Simulation summary

Within r2SCAN+U, C1 Cr1 Na2 O7 Si1 (P2$_{1}$/m) is found to have a modulus of the chromium nuclear quadrupole coupling e²Qq/h of 26.7 MHz, a position of the highest-frequency peak in the chromium NQR spectrum of 14.5 MHz, an EFG V$_{zz}$ (Si) of 1.50 ×10²¹ V/m², a silicon electric field gradient (EFG) asymmetry parameter of 0.11, an EFG V$_{zz}$ (C) of 2.84 ×10²¹ V/m² and a carbon electric field gradient (EFG) asymmetry parameter of 0.42.

Within r2SCAN, Ce1 O20 Pa9 (P$\bar{1}$) is found to have a cerium 5d density of states at the Fermi energy per eV per cerium atom of 0.044, a cerium 4f density of states at the Fermi energy per eV per cerium atom of 0.16, a protactinium 6d density of states at the Fermi energy per eV per protactinium atom of 0.027, a protactinium 5f density of states at the Fermi energy per eV per protactinium atom of 0.46 and an oxygen 2p density of states at the Fermi energy per eV per oxygen atom of 0.010.

Ba4 Ga3 Ni1 (Pmm2) was studied in r2SCAN, where its lightness (L*) equals 74, its CIE 1976 a* coordinate equals -2, its b* equals -1 and its chroma (C*$_{ab}$) equals 2.

Ac2 As2 Mn2 O3 (I4/mmm) was studied in r2SCAN, where its shortest Mn–O bond length equals 2.10 Å, its shortest Ac–O bond length equals 2.47 Å and its shortest Mn–As bond length equals 2.66 Å.

As2 Ni4 Sc1 (P4$_{2}$/mnm) was studied in r2SCAN, where its real part of the relative permittivity at 633 nm equals -1.2 and its imaginary permittivity ε″ at 633 nm equals 13.

F5 Mn3 O1 (P1) was studied in r2SCAN+U, where its Bader volume averaged over Mn sites equals 9.4 Å³, its Bader volume averaged over O sites equals 14.3 Å³ and its Bader volume averaged over F sites equals 13.7 Å³.

Al2 Au6 Cr1 (Fmmm) was studied in r2SCAN, where its EFG V$_{zz}$ (Cr) equals -1.62 ×10²¹ V/m², its chromium electric field gradient (EFG) asymmetry parameter equals 0.41, its modulus of the chromium nuclear quadrupole coupling e²Qq/h equals 5.89 MHz, its position of the highest-frequency peak in the chromium NQR spectrum equals 3.03 MHz, its EFG V$_{zz}$ (Al) equals -0.53 ×10²¹ V/m² and its aluminum electric field gradient (EFG) asymmetry parameter equals 0.88.

Er1 K3 Nd2 O6 (C2/m) was studied in r2SCAN, where its valence-band separation E$_{v1}$ − E$_{v2}$ equals 0.00 eV.

Within r2SCAN, Au3 Ge1 Sr4 (Pmm2) is found to have a DOS at the Fermi level (SOC included) of 0.72 per eV per atom.

Within r2SCAN, Fe1 Mn3 Pd12 (P4/mmm) is found to have a theoretical band gap E$_{g}$ of 0.00 eV.

Within r2SCAN+rVV10, Cl1 Cs3 F1 H1 (P2$_{1}$/m) is found to have a Bader volume averaged over Cs sites of 38.6 Å³, a Bader volume averaged over H sites of 20.0 Å³, a Bader volume averaged over Cl sites of 40.0 Å³ and a Bader volume averaged over F sites of 17.5 Å³.

Within r2SCAN, Ca1 Cu6 Sb4 (P$\bar{6}$) is found to have a N(E$_{F}$) of 0.38 per eV per atom.

Within r2SCAN+U shifted to the HSE06 gap, C2 Na2 Ni1 O6 (R$\bar{3}$) is found to have an index of refraction at 589 nm for light polarized perpendicular to the c-axis of 1.73 and a refractive index along the c axis at 589 nm of 1.53.

Within r2SCAN, Fe5 Pt1 Ti6 (Cmmm) is found to have an average Ti Bader charge of 1.27 e, an average Fe Bader charge of -1.11 e and an average Pt Bader charge of -2.11 e.

Within r2SCAN, C1 Ni1 Ru2 Sc1 (P4/mmm) is found to have a shortest Ni–C bond length of 1.90 Å, a shortest Ru–C bond length of 2.04 Å and a shortest Sc–Ru bond length of 2.79 Å.

Within r2SCAN, NaBi2ScO6 (R3) is found to have a shortest Sc–O bond length of 2.08 Å, a shortest Bi–O bond length of 2.09 Å and a shortest Na–O bond length of 2.34 Å.

Within r2SCAN, C1 Mn3 Sn1 (Pm$\bar{3}$m) is found to have a C$_{abs}$/V of a small sphere in water (400–700 nm) of 15 μm²/μm³ and a C$_{abs}$/V of a small sphere in water (700–1350 nm) of 5.4 μm²/μm³.

C$_{8}$H$_{14}$MgN$_{4}$O$_{8}$ (P2$_{1}$/c) was studied in r2SCAN+SOC, where its r2SCAN+SOC band gap equals 4.09 eV.

Within r2SCAN, As1 In2 Sr5 (I4/mcm) is found to have a n(In 5s) per atom summed over filled states of 1.5, a barycentre of the filled part of the In 5s band referenced to the Fermi energy of -5.15 eV, a n(In 5p) per atom summed over filled states of 3.2, a barycentre of the filled part of the In 5p band referenced to the Fermi energy of -0.98 eV, a n(As 4s) per atom summed over filled states of 1.9 and a barycentre of the filled part of the As 4s band referenced to the Fermi energy of -10.00 eV.

Within r2SCAN+rVV10 shifted to the HSE06 gap, Br2 O1 Pu2 Se1 (Pmc2$_{1}$) is found to have a refractive index in the long-wavelength limit of 2.32, a high-frequency dielectric constant of 5.40, a n(589 nm) of 2.79, a birefringence in the long-wavelength limit of 0.176, a birefringence (λ = 589 nm) of 0.733 and a direct optical absorption onset E$_{onset}$ at 1 μm⁻¹ of 1.94 eV.

C$_{10}$H$_{15}$NO$_{2}$S (P2$_{1}$) was studied in HSE06, where its theoretical smallest direct band-gap energy E$_{g}$,dir equals 6.16 eV and its theoretical SOC-corrected band gap equals 6.14 eV.

Ag1 Bi1 Se3 Sn1 (P2$_{1}$/m) was studied in r2SCAN shifted to the HSE06 gap+SOC, where its refractive index nearly perpendicular to (100) at a wavelength of 589 nm equals 4.51, its refractive index n along [010] at λ = 589 nm equals 4.81 and its 589 nm refractive index for polarization 3° off the c-axis equals 4.69.

Bi2MgF12 (P-1) was studied in r2SCAN, where its E$_{g}$ (r2SCAN, no SOC) equals 3.17 eV.

Cs3 Na1 Np2 O9 (P$\bar{3}$m1) was studied in r2SCAN shifted to the HSE06 gap+SOC, where its index of refraction at 589 nm for light polarized perpendicular to the c-axis equals 2.19 and its refractive index along the c axis at 589 nm equals 2.20.